Simulation summary

MACE-MPA-0 (machine-learned potential) predicts that Mo₂RuW₃ (Amm2) (remark: doubtful: the cell and its end members may not have kept one structure) has an enthalpy of mixing ΔH_mix from the Amm2 end members WMo and WRu of 83.64 meV atom⁻¹.
r²SCAN predicts that W3MoRu2 (Amm2) (remark: doubtful: the cell and its end members may not have kept one structure) has an enthalpy of mixing ΔH_mix from the Amm2 end members WMo and WRu of 141.9 meV atom⁻¹.